Calculated properties

Within RPBE, hydrogen in an interstitial position complexed with a sulfur vacancy defect in 2H-molybdenum disulphide (2H polytype, at the measured lattice, charge -1, C3v symmetry) is found to have an average distance between the defect H atom and 3 neighboring Mo atoms of 2.041 Å.